According to PBEsol, Fe incorporated on the Al sublattice (Fe$_{\mathrm{Al}}$) in Al$_{2}$Pd (Fm$\bar{3}$m) (1 out of 16) has a near-Fermi-level density of states (DOS, window half-width ≈ 0.4 eV) of 0.486 states/eV per atom, a DOS spin polarization near E$_{F}$ of -18.41 %, a cell spin magnetic moment of 2.533 μB and a maximum local spin moment of 2.765 μB.

According to LDA, a sheet of Sb4SSeTe4 (remark: doubtful) has a conduction band minimum below the vacuum level of 4.31 eV.

At the HSE06 level, GaLaCaS$_{4}$ (P2$_{1}$/m) shows an average bond length from Ga to its 4 closest atoms of 2.256 Å.

At the r2SCAN level, the (10$\bar{1}$0) surface of Ag$_{5}$Pt (P$\bar{6}$2m) (film thickness 8.5 Å) shows a near-Fermi-level density of states (DOS, window half-width ≈ 0.2 eV) of 0.288 states/eV per atom.